Calculated properties

compound & case & method & result \\
\hline
the gas-phase abstraction MoO2Cl2 + GeH3 → MoO2Cl + GeH3Cl & - & ωB97X-D3(BJ) & first reactant's reacting Mo–Cl bond length 2.24 Å; Mayer bond order in reactant 1 of the Mo–Cl bond involved in the reaction 1.00; Hirshfeld stockholder charge of the first reactant's molybdenum atom 0.89 e \\
encounter complex of MoCl₅ and GeH₂ preceding the gas-phase insertion that yields Mo(GeH₂Cl)Cl₄ & doublet & ωB97X-D3(BJ) & length of the Mo–Cl bond that is cleaved in the reaction 2.54 Å; Mayer bond order of the Mo–Cl bond broken in the reaction 0.58; Mo–Ge distance (bond formed in the reaction) 3.18 Å; Mo-Ge MBO (bond formed on reaction) 0.25; Ge–Cl distance (bond formed in the reaction) 2.31 Å; Ge-Cl MBO (bond formed on reaction) 0.65 \\